[rev-vdW-DF2] chd adsorbed on Rh(111) precovered with 6.0 Cl per nm², 1.01 nm² cell, chd: 1,3-cyclohexadiene: net Bader charge on the adsorbate = 0.02 e, work function change on adsorption = -0.36 eV, highest harmonic wavenumber of the adsorbate = 3064 cm-1
[r²SCAN+rVV10] XeF₂ adsorbed on a bare In₀.₅Ga₀.₅As(110) slab, adsorbed as the whole molecule, 0.69 per square nanometre (remark: the alloy is an ordered stand-in; at best metastable, as a reacted form is lower in r2SCAN+rVV10): net Bader charge on the adsorbate = -0.10 e, vacuum level shift on adsorption = -0.13 eV
[r²SCAN+rVV10] Hf(NEtMe)4 adsorbed on GaN(0001), with NH2 on three in four of the top Ga atoms and NH3 on the rest, adsorbed as the whole molecule, 0.95 per square nanometre (remark: the slab has an unscreened polarization field): net Bader charge on the adsorbate = -0.01 e, vacuum level shift on adsorption = -0.13 eV
[rev-vdW-DF2] Si₃H₈/NbSi₂(101̄2) (Si termination, N(CH₃)₂ precoverage 3.9 nm⁻²), periodic surface cell of 1.53 square nanometres (remark: an adsorbed state may be short-lived; it may split as it lands): net Bader charge on the adsorbate = 0.00 e, work function change on adsorption = 0.09 eV, highest harmonic wavenumber of the adsorbate = 2162 cm-1
[rev-vdW-DF2] H₂O* on C₆H₆-precovered Mo(110), 1.7 C₆H₆ nm⁻², periodic surface cell of 1.75 square nanometres: net Bader charge on the adsorbate = -0.08 e, work function change on adsorption = -0.02 eV, highest harmonic wavenumber of the adsorbate = 3432 cm-1
[rev-vdW-DF2] Ir(CH2CHCH2)(CO)3 adsorbed on Ir(111) precovered with 5.6 NH per nm², 1.61 nm² cell (remark: a bond is so stretched that an adsorbate may be little more than its pieces; a ligand is bound by another atom than usual; the layer rearranges into a higher form than its reference, and a lower one may exist; an adsorbed state may be short-lived; the layer has a lower arrangement that the search missed; the search may have missed a lower arrangement of the layer): net Bader charge on the adsorbate = -0.69 e, work function change on adsorption = 0.26 eV, highest harmonic wavenumber of the adsorbate = 3138 cm-1
[r²SCAN+rVV10] hexafluorobutadiene adsorbed on a free monolayer of WS2, adsorbed as the whole molecule, 0.72 per square nanometre: net Bader charge on the adsorbate = -0.03 e, vacuum level shift on adsorption = -0.06 eV
[r²SCAN+rVV10] Sn(NMe2)4 adsorbed on bare GaAs(110), adsorbed as the whole molecule, 0.74 per square nanometre (remark: partly dissociated, with a bond stretched by over 18%): net Bader charge on the adsorbate = -0.26 e, vacuum level shift on adsorption = -0.99 eV
[rev-vdW-DF2] SiH₂CH₃* on Ni/Si-terminated NiSi(111) precovered with 8.6 CO/nm², periodic surface cell of 1.16 square nanometres (remark: the surface itself rearranges; the layer rearranges into a higher form than its reference, and a lower one may exist): net Bader charge on the adsorbate = 0.29 e, work function change on adsorption = -0.20 eV, highest harmonic wavenumber of the adsorbate = 3050 cm-1
[r²SCAN+rVV10] Ge(100)-(2×1) with one OH and one H on each dimer (OH all on the same side of the row) and adsorbed SiHCl₃, adsorbed as the whole molecule, 0.78 per square nanometre (remark: at best metastable, as a reacted form is lower in r2SCAN+rVV10): net Bader charge on the adsorbate = -0.02 e, vacuum level shift on adsorption = 0.65 eV
[rev-vdW-DF2] SiH₂I adsorbed on the Si-terminated Mo₃Si(110) surface pre-covered by 8.9 Cl nm⁻², periodic surface cell of 1.35 square nanometres (remark: the layer rearranges into a higher form than its reference, and a lower one may exist): net Bader charge on the adsorbate = 0.07 e, work function change on adsorption = -0.25 eV, highest harmonic wavenumber of the adsorbate = 2194 cm-1
[rev-vdW-DF2] Si₂Cl₆ on IrSi(011) (axes b < a < c), Si termination, precovered with 10.2 P per nm², periodic surface cell of 1.57 square nanometres: net Bader charge on the adsorbate = -0.07 e, work function change on adsorption = 0.00 eV, highest harmonic wavenumber of the adsorbate = 576 cm-1
[rev-vdW-DF2] Ni(dmap)2 adsorbed on Al/Ni-terminated NiAl(110) precovered with 4.9 C2H5 per nm², 1.64 nm² cell, dmap: 1-dimethylamino-2-propoxide: net Bader charge on the adsorbate = 0.17 e, work function change on adsorption = -0.58 eV, highest harmonic wavenumber of the adsorbate = 3057 cm-1
[rev-vdW-DF2] CH₃CHOH on Ru(0001) with 2.9 TMM nm⁻² preadsorbed, 1.02 nm² cell, tmm: trimethylenemethane: net Bader charge on the adsorbate = -0.31 e, work function change on adsorption = -0.15 eV, highest harmonic wavenumber of the adsorbate = 3467 cm-1
[r²SCAN+rVV10] CO₂ on clean Cu(100), adsorbed as the whole molecule, 0.99 per square nanometre: net Bader charge on the adsorbate = -0.05 e, work function change on adsorption = -0.13 eV
[rev-vdW-DF2] adsorbed H atom on the Al-terminated RuAl(100) surface precovered with 5.6 I atoms/nm², periodic surface cell of 1.07 square nanometres: net Bader charge on the adsorbate = -0.41 e, work function change on adsorption = -0.03 eV, highest harmonic wavenumber of the adsorbate = 1785 cm-1
[rev-vdW-DF2] SiH3SiH2SiH2 adsorbed on Co/Si-terminated CoSi(100) precovered with 2.6 acac per nm², 1.56 nm² cell, acac: acetylacetonate: net Bader charge on the adsorbate = 0.01 e, work function change on adsorption = 0.17 eV, highest harmonic wavenumber of the adsorbate = 2116 cm-1
[rev-vdW-DF2] WO₂Cl₂(ads) on Si-terminated t-WSi₂(112) (I precoverage = 5.6 nm⁻²), periodic surface cell of 1.24 square nanometres (remark: the surface itself rearranges; the layer rearranges into a lower form than its reference; an adsorbed state may be short-lived; may include a further rebuilding of the surface): net Bader charge on the adsorbate = -2.73 e, work function change on adsorption = -0.01 eV, highest harmonic wavenumber of the adsorbate = 648 cm-1
[rev-vdW-DF2] SiH₂I/CoSi₂(111) (Si termination, CH₂CHCH₂ precoverage 6.3 nm⁻²), periodic surface cell of 1.12 square nanometres (remark: the surface itself rearranges; the layer rearranges into a higher form than its reference, and a lower one may exist; the search may have missed a lower arrangement of the layer): net Bader charge on the adsorbate = -0.32 e, work function change on adsorption = 0.12 eV, highest harmonic wavenumber of the adsorbate = 2218 cm-1
[r²SCAN+rVV10] H₂ on bare tetragonal rutile SnO₂(110), adsorbed as the whole molecule, 0.78 per square nanometre (remark: at best metastable, as a reacted form is lower in r2SCAN+rVV10): net Bader charge on the adsorbate = 0.03 e, vacuum level shift on adsorption = -0.14 eV
[r²SCAN+rVV10] RuCp2 adsorbed on chlorinated α-Al2O3(0001), with 5.1 terminal Cl and 5.1 bridging OH per nm², adsorbed as the whole molecule, 0.73 per square nanometre: net Bader charge on the adsorbate = 0.00 e, vacuum level shift on adsorption = -0.07 eV
[rev-vdW-DF2] ScI₃ adsorbed on the Al/Sc-terminated (111) surface of Al₃Sc precovered with Al at 16.4 nm⁻², periodic surface cell of 1.16 square nanometres (remark: the surface itself rearranges): net Bader charge on the adsorbate = -0.62 e, work function change on adsorption = 0.22 eV, highest harmonic wavenumber of the adsorbate = 200 cm-1
[r²SCAN+rVV10] aminobenzene adsorbed on the pristine GaSb(110) surface, adsorbed as the whole molecule, 0.63 per square nanometre: net Bader charge on the adsorbate = 0.06 e, vacuum level shift on adsorption = -0.52 eV
[r²SCAN+rVV10] Me2Si(NMe2)2 on the clean Pd(111) surface, adsorbed as the whole molecule, 0.95 per square nanometre: net Bader charge on the adsorbate = 0.21 e, work function change on adsorption = -1.87 eV